{"compound": "Li₂MgGeS₄", "space_group": "I4̄", "system": "Sb_Ge, 1 in 5", "method": "mTASK", "calculated largest spacing between adjacent energy levels near the Fermi level [eV]": 2.155, "calculated energy gap between occupied and unoccupied states [eV]": 0.745}
{"compound": "LaAgCuGe₂", "space_group": "I4̄m2", "system": "neutral Ag_Cu, 25-atom cell, from the pure elements", "method": "DFT (PBEsol)", "formation energy [eV]": 0.04}